{"formula": "cubic MoNb3N4", "sg": "Pm-3m", "xc": "PBE", "K0 [GPa]": 314}
{"formula": "orthorhombic VZr3CN3", "sg": "Amm2", "xc": "MACE-MPA-0 (machine-learned potential)", "K0 [GPa]": 227}
{"formula": "cubic AlInO3", "sg": "Pm-3m", "xc": "SevenNet-0 (machine-learned potential)", "K0 [GPa]": 188}
{"formula": "rhombohedral Zn2Hg2SeTe3", "sg": "R3m", "xc": "Stillinger-Weber (force field)", "K0 [GPa]": 49}
{"formula": "tetragonal Ru2WTi", "sg": "P4/mmm", "xc": "MACE-MPA-0 (machine-learned potential)", "K0 [GPa]": 279}
{"formula": "cubic Cd3SrO4", "sg": "Pm-3m", "case": "lattice fixed to that of SrEu3O4", "xc": "PBE", "K0 [GPa]": 56}
{"formula": "tetragonal Ni6CoMn", "sg": "P4/mmm", "xc": "SevenNet-0 (machine-learned potential)", "K0 [GPa]": 184}
{"formula": "monoclinic ReWNb2Zr2", "sg": "C2/m", "xc": "SevenNet-l3i5 (machine-learned potential)", "K0 [GPa]": 193}